Simulation summary

## B1 magnesium monoxide, Co incorporated on the Mg sublattice (CoMg), charge -1, spin 1, about Oh symmetry, nucleus: Mg with 6 O at 2.01 to 2.11 Å, 4.22 Å from the atom with the most spin, mean of 6 alike
PBEsol on HSE06 geometries results
remark: the isotropic part lacks core polarization
A_iso(²⁵Mg): -1.48 MHz
anisotropic ²⁵Mg hyperfine coupling constant b (A∥ = a + 2b): -0.14 MHz

## beta-Ga2O3 [C2/m], Al on Ga's site next to Mg on Ga's site, charge 0, spin 1/2, on the Ga site with 6 O at a mean 2.00 Å and the Ga site with 6 O at a mean 2.00 Å, about C1 symmetry, nucleus: Mg with 6 O at 1.97 to 2.17 Å, part of the defect, 2.17 Å from the atom with the most spin
PBEsol on HSE06 geometries results
remark: the isotropic part lacks core polarization
A_iso(²⁵Mg): 1.76 MHz
anisotropic ²⁵Mg hyperfine coupling constant b (A∥ = a + 2b): -0.12 MHz

## β-trisilicon tetranitride, B-Mg pair (BSi–MgSi), charge 0, spin 1/2, about C1 symmetry, nucleus: Mg with 4 N at 1.90 to 2.06 Å, part of the defect, 2.06 Å from the atom with the most spin
HSE06 results
remark: the isotropic part lacks core polarization
A_iso(²⁵Mg): 2.15 MHz
anisotropic ²⁵Mg hyperfine coupling constant b (A∥ = a + 2b): -0.60 MHz

## indium gallium zinc oxide [P2/m, No. 10], Mg-W pair (MgZn–WIn), Ga and Zn ordered in rows, charge +1, spin 1, on the In site with 6 O at a mean 2.19 Å, about C1 symmetry, nucleus: Mg with 5 O at 1.96 to 2.21 Å, part of the defect, 3.57 Å from the atom with the most spin
PBEsol on HSE06 geometries results
remark: sensitive to the k-mesh; the isotropic part lacks core polarization
A_iso(²⁵Mg): -0.18 MHz
anisotropic ²⁵Mg hyperfine coupling constant b (A∥ = a + 2b): -0.10 MHz

## 4H-carborundum, B-Mg pair (BSi–MgSi), 4H polytype, charge -2, spin 1/2, on the quasi-cubic site of Si and the quasi-cubic site of Si, about C1 symmetry, nucleus: Mg with 4 C at 2.07 to 2.20 Å, part of the defect, 2.2 Å from the atom with the most spin
DD-PBE0 on HSE06 geometries results
remark: the isotropic part lacks core polarization
A_iso(²⁵Mg): 0.35 MHz
anisotropic ²⁵Mg hyperfine coupling constant b (A∥ = a + 2b): -3.33 MHz

## monoclinic zirconium(IV) oxide [P21/c, No. 14], Mg-Si pair (MgZr–SiZr), charge -1, spin 1/2, about C1 symmetry, nucleus: Mg with 7 O at 2.04 to 2.42 Å, part of the defect, 4.79 Å from the atom with the most spin
HSE06 results
remark: this charge is never the stable one; the isotropic part lacks core polarization
A_iso(²⁵Mg): -0.07 MHz
anisotropic ²⁵Mg hyperfine coupling constant b (A∥ = a + 2b): -0.08 MHz

## monoclinic HfO2 [P21/c], Mg on Hf's site next to N on O's site, charge 0, spin 1/2, on the O site with 3 Hf at a mean 2.08 Å, about C1 symmetry, nucleus: Mg with 6 O at 2.01 to 2.29 Å and 1 N at 2.37 Å, part of the defect, 2.37 Å from the atom with the most spin
HSE06 results
remark: the isotropic part lacks core polarization
A_iso(²⁵Mg): 3.09 MHz
anisotropic ²⁵Mg hyperfine coupling constant b (A∥ = a + 2b): -0.31 MHz

## BN [F-43m], Mg on B's site next to a vacancy of N, charge -1, spin 1/2, about Cs symmetry, nucleus: Mg with 3 N at 1.93 to 1.95 Å, part of the defect, 2.28 Å from the atom with the most spin
HSE06 results
remark: the isotropic part lacks core polarization
A_iso(²⁵Mg): 0.87 MHz
anisotropic ²⁵Mg hyperfine coupling constant b (A∥ = a + 2b): -3.07 MHz

## hexagonal gallium mononitride, Cd-Mg pair (CdGa–MgGa), charge 0, spin 1, about Cs symmetry, nucleus: Mg with 4 N at 2.02 to 2.06 Å, part of the defect, 2.06 Å from the atom with the most spin
r²SCAN on HSE06 geometries results
remark: the isotropic part lacks core polarization
A_iso(²⁵Mg): 2.04 MHz
anisotropic ²⁵Mg hyperfine coupling constant b (A∥ = a + 2b): -0.24 MHz